| Crystal | Space group | Theory | ΔHf [eV per atom] |
|---|---|---|---|
| AcCs3Pu2Se6 | C2/m | r2SCAN+rVV10 | -1.91 |